First-principles data

Formula  Symmetry  Case  experiment  Method  Result
6H-SiC  P63mc  started as P63mc  density = 3210 kg/m³ (6H, 300 K), a = 3.081, c = 15.117 Å (6H, 297 K, Debye-Scherrer)  DFT (PBEsol)  volumetric mass density 3.204 g/cm³; average nearest-neighbor distance 1.889 Å; unit cell dimension a 3.084 Å; c-axis length 15.13 Å; d_min(Si–any atom) 1.888 Å
γ-TiFeH2  Cmmm, no. 65  -0.8% (001) biaxial strain  -  DFT (PBE)  longest H–neighbour distance in the first coordination sphere 1.969 Å; out-of-plane strain ε_⊥ for the (001) orientation 0.789 %
monoclinic Sn2Sc2Se5  Cm, no. 8  -  -  DFT (PBE)  mean atomic volume 27 Å³ per atom
orthorhombic Ti2Pt2GeSi  Pmn2_1, no. 31  [010] axis strained by +1%, remaining dimensions unchanged  -  MACE-MPA-0 (machine-learned potential)  strain energy per atom 1.159 meV/atom; uniaxial stress (+ tensile, − compressive) 2.354 GPa